First-principles data

We ran r2SCAN meta-GGA on the (110) surface of La2Sc2O5 (space group Imma) (ending in half a plane of ScO over LaO) and found that its outward displacement of the outermost O atoms relative to the slab centre is -0.62 Å and its outward displacement of the outermost Sc atoms relative to the slab centre is -0.22 Å.

When bcc Al(100) (terminated by Al over Al) is calculated with r2SCAN meta-GGA, the outward displacement of the outermost Al atoms relative to the slab centre is 0.04 Å.

We ran r2SCAN meta-GGA on SrIr4B4(110) (space group P42/n, No. 86) (terminated by a half-occupied layer of Sr over B) and found that its outward displacement of the outermost Sr atoms relative to the slab centre is 0.00 Å.

When KNb3O8(010) (space group Cmcm, No. 63) (terminated by K over 2 O) is calculated with r2SCAN meta-GGA, the outward displacement of the outermost K atoms relative to the slab centre is -0.50 Å.

When Hf3TiO8(-112) (space group P-1, No. 2) (terminated by 2 O over 3 O) is calculated with r2SCAN meta-GGA, the outward displacement of the outermost O atoms relative to the slab centre is 0.08 Å.

When Co3GaGe2(10-11) (space group P6/mmm, No. 191) (terminated by a half-occupied layer of Co over Ge) is calculated with r2SCAN meta-GGA, the outward displacement of the outermost Co atoms relative to the slab centre is -0.12 Å.

We ran r2SCAN meta-GGA on Ir3B2(001) (space group Imma, No. 74) (terminated by 2 Ir over B) and found that its outward displacement of the outermost Ir atoms relative to the slab centre is -0.05 Å.

We ran r2SCAN meta-GGA on MgWO4(11-1) (space group P2/c, No. 13) (terminated by O over O and MgWO2) and found that its outward displacement of the outermost O atoms relative to the slab centre is 0.44 Å.

We ran r2SCAN+rVV10 on C8HN4O2Rb(001) (space group P21/c, No. 14) (terminated by N over C) and found that its outward displacement of the outermost N atoms relative to the slab centre is -0.22 Å.

When MnNb3O6(10-1) (space group C2/m, No. 12) (terminated by 4 O over a half-occupied layer of Mn and Nb) is calculated with r2SCAN meta-GGA, the outward displacement of the outermost O atoms relative to the slab centre is -0.11 Å.

We ran r2SCAN meta-GGA on BaAl4S7(110) (space group Pmn21, No. 31) (terminated by S over Ba) and found that its outward displacement of the outermost S atoms relative to the slab centre is 0.18 Å.

When ScSe2(010) (space group P-1, No. 2) (terminated by Se over Se and Sc) is calculated with r2SCAN+rVV10, the outward displacement of the outermost Se atoms relative to the slab centre is -0.02 Å.

When AgHfF5(010) (space group Immm, No. 71) (terminated by F over AgHfF3) is calculated with r2SCAN meta-GGA, the outward displacement of the outermost F atoms relative to the slab centre is -0.06 Å.

We ran r2SCAN meta-GGA on MnFe2B4(011) (space group Immm, No. 71) (terminated by a half-occupied layer of Mn over B) and found that its outward displacement of the outermost Mn atoms relative to the slab centre is -0.16 Å.

We ran r2SCAN meta-GGA on SrMgF4(010) (space group Cmc21, No. 36) (terminated by F over SrF) and found that its outward displacement of the outermost F atoms relative to the slab centre is -0.06 Å.

We ran r2SCAN meta-GGA on Mg3Rh4Sb(10-11) (space group R-3m, No. 166) (terminated by a half-occupied layer of Mg over Rh, Mg, Rh and Sb) and found that its outward displacement of the outermost Mg atoms relative to the slab centre is -0.04 Å.

When C9H9ClCuN5(011) (space group P-1, No. 2) (terminated by H over H and CH) is calculated with r2SCAN+rVV10, the outward displacement of the outermost H atoms relative to the slab centre is 0.10 Å.

When Ag2CdGeS4(001) (space group I-42m, No. 121) (terminated by a half-occupied layer of Ag over 2 S) is calculated with r2SCAN meta-GGA, the outward displacement of the outermost Ag atoms relative to the slab centre is -1.14 Å.

We ran r2SCAN+rVV10 on the (001) surface of AgIn2SbTe2 (space group I-4m2) (ending in half a plane of Ag over Te) and found that its outward displacement of the outermost Ag atoms relative to the slab centre is -1.43 Å.

When the (001) facet of SbO(PO4) (space group C2/c, No. 15) (terminated by a half-occupied layer of Sb over O) is calculated with r2SCAN meta-GGA, the outward displacement of the outermost Sb atoms relative to the slab centre is -0.05 Å.

When Mg2RhPt(111) (space group Fm-3m, No. 225) (terminated by a half-occupied layer of Pt over Mg) is calculated with r2SCAN meta-GGA, the outward displacement of the outermost Pt atoms relative to the slab centre is -0.34 Å.

When Ag3AsSe3(11-20) (space group R3c, No. 161) (terminated by Ag over AgSe) is calculated with r2SCAN meta-GGA, the outward displacement of the outermost Ag atoms relative to the slab centre is -1.03 Å.

When ZrTaC2(0001) (space group R-3m, No. 166) (terminated by a half-occupied layer of Zr over C) is calculated with r2SCAN meta-GGA, the outward displacement of the outermost Zr atoms relative to the slab centre is -0.25 Å.

We ran r2SCAN meta-GGA on BaMg2(10-11) (space group P63/mmc, No. 194) (terminated by a half-occupied layer of Mg over Mg and Ba) and found that its outward displacement of the outermost Mg atoms relative to the slab centre is -0.42 Å.

When the (011) surface of BaSnS3 (space group Pnma) (ending in Ba over S) is calculated with r2SCAN+rVV10, the outward displacement of the outermost Ba atoms relative to the slab centre is 0.10 Å.

We ran r2SCAN+rVV10 on the (010) surface of La3Ge3Cl2 (space group C2/m) (ending in La3Ge3Cl2 over La3Ge3Cl2) and found that its outward displacement of the outermost La atoms relative to the slab centre is -0.16 Å.

We ran r2SCAN meta-GGA on TiAl3-type Pd3In(101) (terminated by a half-occupied layer of Pd over Pd and In) and found that its outward displacement of the outermost Pd atoms relative to the slab centre is -0.21 Å.

When the (001) surface of Sc4AsSe4 (space group I4/m) (ending in Sc4AsSe4 over Sc4AsSe4) is calculated with r2SCAN meta-GGA, the outward displacement of the outermost Sc atoms relative to the slab centre is -0.17 Å, the outward displacement of the outermost Se atoms relative to the slab centre is 0.07 Å and the outward displacement of the outermost As atoms relative to the slab centre is 0.30 Å.

When Ca6Te5Se(131) (space group C2/m, No. 12) (terminated by Ca6Te5Se over Ca6Te5Se) is calculated with r2SCAN+rVV10, the outward displacement of the outermost Ca atoms relative to the slab centre is -0.11 Å, the outward displacement of the outermost Te atoms relative to the slab centre is 0.11 Å and the outward displacement of the outermost Se atoms relative to the slab centre is -0.09 Å.

We ran r2SCAN meta-GGA on Sc4C(10-12) (space group P-3m1, No. 164) (terminated by a half-occupied layer of C over Sc) and found that its outward displacement of the outermost C atoms relative to the slab centre is -0.39 Å.

We ran r2SCAN+rVV10 on LuPS4(010) (space group P21/c, No. 14) (terminated by a half-occupied layer of S over a half-occupied layer of S, Lu, PS, 2 S, PS, Lu, 2 S, 2 S and Lu) and found that its outward displacement of the outermost S atoms relative to the slab centre is -0.27 Å.

When KLiZnP2O7(110) (space group Pmc21, No. 26) (terminated by a half-occupied layer of K over 2 O) is calculated with r2SCAN meta-GGA, the outward displacement of the outermost K atoms relative to the slab centre is -0.30 Å.